Computed values

Formula, Space group, System, Functional, Remark, Result, experiment
amorphous phase of In-Ga-Zn-O with 2:3:1 cation stoichiometry, -, "O atom (bonded to 3 Ga; 2.36 Å from the defect) at an O vacancy (charge 0; the missing O was bonded to 1 In and 3 Ga; nearest metals In at 1.8 Å, Ga at 2.0 Å, Ga at 2.3 Å, Ga at 2.3 Å and Zn at 3.5 Å)", HSE06 on r²SCAN geometries, such values missed their lab check; a learned potential made the glass, nuclear quadrupole coupling constant C_Q of ¹⁷O 6.21 MHz, -
"the aqueous conversion of [Al(C4H5O6)(H2O)4]²⁺ (octahedral, singlet, ligand bound by 1 alcohol OH and 1 carboxyl O, protonated at alcohol O, carboxyl O and coordinated alcohol O) to [Al(C4H5O6)(H2O)5]²⁺ (octahedral, singlet, ligand bound by 1 carboxyl O, protonated at alcohol O ×2 and carboxyl O)", -, "balanced by liquid water; ligand, in any protonation state: L-tartrate", PBE0-D3(BJ)/SMD//B3LYP-D4 with no outer waters, not checked against measurements, standard Gibbs free energy change at 25 °C -2.4 kJ/mol, -
rhodium silicide, Pnma, "free-standing [100] NW (diameter 0.43 nm), 6-atom Rh₃Si₃ repeat unit", PBEsol on rescaled r²SCAN geometries, not checked against measurements; partly reconstructed from the ideal cut, formation energy per atom relative to the parent bulk crystal at 0 K 1.740 eV per atom; effective surface energy γ_eff at 0 K (excess energy per nominal area) 2.23 J/m2, -
fully lithiated graphite (LiC₆), -, -, PBEsol, -, cell parameter a 4.3095 Å; lattice parameter c 3.6602 Å, a = 4.305 Å (X-ray powder diffraction)
Ir in place of one Si atom 3.1 Å below the Si-terminated C54-TiSi2(111) surface, -, axes a < b < c, RPBE on rescaled rev-vdW-DF2 geometries, the same calculation in rev-vdW-DF2 missed its lab check on pure metals; the clean surface is partly reconstructed, "formation energy of substitutional Ir on the Si site (referenced to the elemental solids) 0.17 eV; impurity segregation energy, E(this site) − E(same site type 4.4 Å deep) -0.27 eV", -
conversion of H₂O₂ and GeCl(OH)₃ to HCl and Ge(OH)₃(OOH) in an aqueous medium, -, "non-ionized species at 1 mol·L⁻¹ in pure water, solvent not modeled explicitly", ωB97M-V/SMD//B3LYP-D4, checked against only a few measurements, free energy of reaction ΔGr (T = 25 °C) 47.7 kJ/mol; electronic energy of reaction 51.6 kJ/mol, -
amorphous hydrogenated silicon carbide (a-SiC:H) containing 42 at.% hydrogen (Si₄₀C₄₄H₆₀ model), -, "reaction Si-CH3 + HF → Si-F + CH4 of one molecule with one Si-CH3 bond, at one 1.89 Å bond picked for a low product, with the attacked Si bonded to 4 C, and the leaving C to 3 H and 1 Si at angles of 104°, 109° and 122° to the bond", PBE0-D3(BJ) on r²SCAN+rVV10 geometries, "barely checked against measurements; the glass is a bond-switching model; probably about 0.2 eV too low, to judge by coupled cluster on molecules", barrier height ΔE‡ relative to the infinitely separated molecule and glass 1.64 eV; activation energy Ea from the lowest-energy pre-reaction state at the bond 2.00 eV, -
CH₃C(CH₂)NC(CH₃)NC(CH₂)CH₃(ads) → CH₃C(CH₂)NC(CH₃)NC(CH₂)CH₂(ads) + H(ads) on Ni-terminated δ-Ni₂Si(100) (axes b < a < c), -, -, rev-vdW-DF2, this method missed its lab check, "forward barrier Ea,fwd, referenced to the adsorbed reactant 0.80 eV", -
ferroelectric orthorhombic hafnium dioxide, -, "V_O center, charge +1, spin 1/2, on the O site with 3 Hf at a mean 2.10 Å, about C1 symmetry, nucleus: Hf with 7 O at 2.04 to 2.26 Å, 6.47 Å from the atom with the most spin", r²SCAN on HSE06 geometries, "hardly checked against measurements for such a metal; the electron may be partly the host's own; the orbital term is left out, and may be large; the isotropic part lacks core polarization", ¹⁷⁷Hf Fermi contact hyperfine interaction 15.6 MHz; b(¹⁷⁷Hf) in A∥ = a + 2b 0.50 MHz, -
"CH₂C(C)C(C)CH₂* on O-precovered Ru(0001), 3.9 O nm⁻²", -, A = 1.02 nm², optB88-vdW//rev-vdW-DF2, "the same calculation in rev-vdW-DF2 missed its lab check on clean surfaces; the layer rearranges into a higher form than its reference, and a lower one may exist", formation energy relative to CH₄(g) and H₂(g) 6.40 eV; shift in adsorption energy vs. the clean surface (positive if weaker) 0.90 eV, -
w-Ga₀.₉₁₇La₀.₀₈₃N with a 180° domain wall on (10-10), -, "zigzag IDB*, single disorder realization, 216 sites", HSE06 on r²SCAN+rVV10 geometries, not checked against measurements, "domain wall formation energy per unit area 205 mJ/m²; mean ΔEDW,mig (flat wall, single step) 535 mJ/m²", -
amorphous indium zinc oxide with an atomic In:Zn ratio of 2:1, -, "In atom (bonded to 6 O at 2.14 to 2.33 Å), no defects, quench #1", HSE06 on r²SCAN geometries, "such values missed their lab check, which had only other elements; a learned potential made the glass", quadrupole coupling constant C_Q of ¹¹⁵In -118 MHz, -
amorphous SiO₂ with 4.1 OH/nm², -, "reaction [C4H10O3P]* + Ru(PhEt)(Et-chd) → [C4H10O3P]Ru(PhEt)* + Et-chd (Ru(PhEt)(Et-chd) = (1-ethyl-1,4-cyclohexadiene)(ethylbenzene)ruthenium) at a full inhibitor layer of butylphosphonic acid (bound by BuPO3H2 + OH* → PC4H10O3* + H2O; 3.4 per nm²), less one molecule per cell,, supercell area of 1.45 nm²", HSE06-D3(BJ)//r²SCAN+rVV10, not checked against measurements; a spectator ligand has slipped on or left its metal; one patch of a glass that a learned potential made; the separated products may be too high; the slab has a lower form, energy of the separated products relative to the separated reactants 2.07 eV, -
Ir(MeCp)(chd) adsorbed on Ir(211), -, "chd: 1,3-cyclohexadiene", optB88-vdW//rev-vdW-DF2, "the same calculation in rev-vdW-DF2 missed its lab check; some starts fell apart, so it may be short-lived", chemisorption or physisorption energy (negative if bound) -4.77 eV; formation energy w.r.t. Ir(s) + CH₄(g) + H₂(g) 8.81 eV, -
vapor-phase ligand metathesis of NbF₅ with Zn(C₂H₅)₂ giving Nb(C₂H₅)F₄ and Zn(C₂H₅)F, -, -, collision-limit rate theory on r²SCAN-D4//ωB97X-D3(BJ), "not checked against measurements; no saddle was found, and the real rate may be far lower", "upper limit to log₁₀ k at 100 °C (high-pressure limit, k in cm³ molecule⁻¹ s⁻¹) -14.4; upper limit to log₁₀ k at 200 °C (high-pressure limit, k in cm³ molecule⁻¹ s⁻¹) -13.2; upper limit to log₁₀ k at 300 °C (high-pressure limit, k in cm³ molecule⁻¹ s⁻¹) -12.5; upper limit to log₁₀ k at 400 °C (high-pressure limit, k in cm³ molecule⁻¹ s⁻¹) -11.9", -
gas-phase reaction Ti(OMe)4 → TiH(OMe)3 + HCHO, -, -, PBE0-D3(BJ), not checked against measurements; the saddle lies below the separated products, enthalpy of activation at 298 K (one step) 231.3 kJ/mol; single-step entropy of the transition state relative to the reactants at 298 K and 1 bar -15 J/(mol K), -
chlorine at the coincidence-lattice interface of iridium (111) with the titanium-terminated (111) face of TiN, -, "one solute atom per 1.02 nm², with TiN strained 0.8% and 0.8% to fit a 16:13 surface-cell match at 13.9° rotation", PBEsol, "the same calculation in r2SCAN missed its lab check; an idealized interface, with no sites tried inside the TiN; the conductor would break within itself first", "Rice-Wang ΔW_sep per solute, solute retained on the cleaved Ir surface (< 0 embrittling) -4.39 eV", -
pristine Si₀.₅Ge₀.₅(100) with buckled dimers in a p(2×2) arrangement, -, "C atom (bonded to 3 F and C; one of 2 alike) of intact adsorbed hexafluoroacetylacetone (enol), θ = 0.82 nm⁻²", r²SCAN on r²SCAN+rVV10 geometries, one random arrangement of the alloy, ground-state QTAIM charge of C 1.82 e, -
4H-silicon carbide, -, "Nb_Si center, 4H, Si(k) site, q = +1, free-carrier scattering neglected, directionally averaged", PBEsol (partly with r²SCAN force constants) + T-matrix and Boltzmann transport, "the same calculation in r2SCAN missed its lab check on dopants that give free carriers; the defect's scattering is probably a little low; rough, as it's largely extrapolated to long waves; from a small supercell, whose images affect the defect strongly", "κph (T = 300 K, n_def = 1 × 10²¹ cm⁻³) 58.4 W/(m·K)", -
gallium(III) arsenide, F-43m, "V_As at the (111) ISF, charge state +1", HSE06 on r²SCAN geometries (VASP), not checked against measurements; uncertain by about 0.005 eV from the potential step across the fault, "dopant segregation energy at the site closest to the fault plane, taken from the side of the polar fault with the lower dopant energy, negative values meaning segregation is favored -0.083 eV", -
polar orthorhombic (Pca21) ZrO2 with Al on 12.5% of the cation sites and Ta on 12.5% of the cation sites, -, "stress-free, one quasi-random Zr24Al4Ta4O64 cell", r²SCAN+rVV10, not checked against measurements, average high-frequency dielectric constant ε∞ 4.90, -
rutile SnO2, P42/mnm, "C migration by the interstitial mechanism, path: the lowest for long-range travel along one line, charge +4", r²SCAN, a rival form or path lies close; not checked against measurements, migration barrier at a hydrostatic volumetric strain of -1.5% 0.808 eV; migration barrier at a hydrostatic volumetric strain of +1.5% 0.888 eV; hopping barrier for (001) biaxial strain of -2% 0.487 eV; hopping barrier for (001) biaxial strain of +2% 1.215 eV; minimum hopping barrier among orientations at ε = -1% under uniaxial stress σ ∥ [100] 0.880 eV; minimum hopping barrier among orientations at ε = +1% under uniaxial stress σ ∥ [100] 0.947 eV, -
Mo atom dissolved interstitially in amorphous SiO₂, -, "defect charge +2, EF at mid-gap, mean over cells (lowest-energy site in each)", DD-PBE0 on r²SCAN geometries, not checked against measurements; a learned potential made the glass, solution energy relative to a free molybdenum atom -1.69 eV, -
α-As2Te3, C2/m, "interstitial H, with the pure elements as reservoirs", r²SCAN+rVV10 with HSE06 band edges, a lower state may be missing; not checked against measurements, defect formation enthalpy with the Fermi energy at midgap 0.73 eV; stable charge state q at midgap EF 1 e, -
regular Ge-Ge bond near the GeO₂/Ge(001) interface, -, "1.1 Å into the Ge from interface 1, total charge 0, reaction: Ge-Ge + H2O → Ge-OH + H-Ge", r²SCAN+rVV10, one path at one site in one model; an end point may not be fully relaxed; not checked against measurements, ΔE‡ (forward) 2.49 eV; energy of the transition state relative to the final state 0.97 eV; reaction energy 1.52 eV, -
regular Si-O bond near the interface of SiO2 on the polar faces of GaN, -, "1.3 Å into the amorphous SiO2 from interface 1, the Ga face, (0001), of GaN against SiO2, total charge 0, reaction: Si-O + H2O → Si-OH + H-O", r²SCAN+rVV10 + transition-state theory with a kT/h prefactor, "one path at one site in one model; an end point may not be fully relaxed; more than one step, with one saddle converged; not checked against measurements", "common logarithm of the forward rate coefficient in s⁻¹, with zero-point correction, at 125 °C -15.9; common logarithm of the forward rate coefficient in s⁻¹, with zero-point correction, at 400 °C -3.9", -
gaseous OiPr⁺, -, "singlet, rearranged, cation of: isopropoxyl radical", ωB97X-D3(BJ), -, Hirshfeld atomic charge of O -0.03 e, -
"ionizing electron–Ir(NH₂)₂ collision in the gas phase that yields the Ir(NH₂) cation, a neutral NH₂ fragment and 2 free electrons", -, -, PBE0-D3(BJ)//ωB97X-D3(BJ), not checked against measurements, thermodynamic threshold energy at 0 K 11.61 eV, -
amorphous phase of In-Ga-Zn-O with 5:1:3 cation stoichiometry, -, "O atom (bonded to 2 In and 2 Zn; to 3 In and 2 Zn without the defect; 2.65 Å from the defect) at an O vacancy (charge 0; the missing O was bonded to 3 In; nearest metals In at 2.0 Å, Zn at 2.2 Å, In at 2.4 Å, In at 2.5 Å and In at 2.9 Å)", r²SCAN, "such values missed their lab check; a learned potential made the glass; the structure isn't a minimum in HSE06; it may ionize in a larger cell; the sign means little, as η is near 1", nuclear quadrupole coupling constant C_Q of ¹⁷O -1.36 MHz; EFG asymmetry parameter η 0.99, -
"Al₀.₆₇Sc₀.₃₃N in the flat-layer P6_3/mmc-type hexagonal structure (planarity imposed), 8.33% of cation sites occupied by La", -, "zero stress, one Al₂₈Sc₁₆La₄N₄₈ special quasirandom structure (SQS)", r²SCAN+rVV10, not checked against measurements, a-axis lattice constant 3.525 Å; lattice constant c 4.396 Å, -
gaseous Mo(O2CH), -, name: (formato)molybdenum, binary-encounter-Bethe (BEB) theory on Hartree-Fock orbitals with an ωB97M-V threshold, not checked against measurements; Hartree-Fock's electronic state may differ from DFT's, total electron-impact ionization cross section at the peak 9.75 Å²; electron energy at which the ionization cross section peaks 82 eV, -
the reaction MoO2Cl* → MoO2* + Cl* on Mo(110), -, -, r²SCAN+rVV10//rev-vdW-DF2, the same calculation in rev-vdW-DF2 missed its lab check; the saddle is mainly another motion than the bond's breaking, "forward barrier Ea,fwd, referenced to the adsorbed reactant 0.26 eV", -